{"compound": "W3MoS8", "space_group": "Imm2", "method": "r²SCAN+D3(BJ)", "distance from W to its farthest first-shell neighbor [Å]": 2.405}
{"compound": "Ta3Ti2W3", "space_group": "Immm", "system": "+0.8% uniaxial strain along [001]", "method": "r²SCAN", "distance from W to its farthest first-shell neighbor [Å]": 2.822, "average strain perpendicular to the loading direction [%]": -0.250}
{"compound": "Sr2LaWO6", "space_group": "C2/m, no. 12", "system": "-0.5% equibiaxial strain in (001)", "method": "r²SCAN", "distance from W to its farthest first-shell neighbor [Å]": 1.975, "ε⊥ (normal to the (001) plane) [%]": 0.572}
{"compound": "WAu3", "space_group": "Pmmn", "system": "+1.5% uniaxial strain along [010]", "method": "r²SCAN", "distance from W to its farthest first-shell neighbor [Å]": 3.053, "average strain perpendicular to the loading direction [%]": -0.544}